Calculated properties

r2SCAN+rVV10 gives Ba5YO6 (C2/m) a density of 6.24 g/cm³, an energy above competing phases of 20 meV/atom, a cohesive energy of 5.63 eV/atom and a states at Fermi level of 0.16 per eV per atom.
r2SCAN+rVV10 predicts that CaIn2Sb2 (P63/mmc) has a density of 5.38 g/cm³, an energy above competing phases of -16 meV/atom, a cohesive energy of 3.19 eV/atom and a states at Fermi level of 0.03 per eV per atom.
r2SCAN+rVV10 predicts that InGeTe3 (R-3) has a density of 5.95 g/cm³ and a cohesive energy of 3.11 eV/atom.
r²SCAN gives CaSiTeO6 (P312) a density of 4.55 g/cm³, an energy above competing phases of 10 meV/atom and a cohesive energy of 5.20 eV/atom.
r²SCAN predicts that langbeinite-type Rb2Ca2Be3F12 has a density of 2.91 g/cm³, an energy above competing phases of 14 meV/atom and a cohesive energy of 5.13 eV/atom.
r²SCAN gives ZnBeTe2 (I-42d) a density of 5.38 g/cm³, an energy above competing phases of 7 meV/atom and a cohesive energy of 2.96 eV/atom.
r²SCAN predicts that TiVP (Pnma) has a density of 5.34 g/cm³, an energy above competing phases of -149 meV/atom, a cohesive energy of 5.43 eV/atom and a states at Fermi level of 0.43 per eV per atom.
r²SCAN predicts that CaCd3O4 (Imm2) has a density of 5.90 g/cm³, an energy above competing phases of 67 meV/atom and a cohesive energy of 3.77 eV/atom.
r2SCAN+U+rVV10 gives Ti3GeO8 (C222) a density of 4.27 g/cm³ and an energy above competing phases of 40 meV/atom.
r2SCAN+rVV10 predicts that Sc4CoTe (Pnma) has a density of 4.91 g/cm³, an energy above competing phases of 18 meV/atom, a cohesive energy of 4.62 eV/atom and a states at Fermi level of 0.76 per eV per atom.
r²SCAN predicts that CaInO(BO3) (Pnma) has a density of 4.52 g/cm³, an energy above competing phases of -10 meV/atom and a cohesive energy of 5.79 eV/atom.
r2SCAN+rVV10 predicts that CsSb2S4 (P-1) has a density of 4.25 g/cm³, an energy above competing phases of -13 meV/atom and a cohesive energy of 3.32 eV/atom.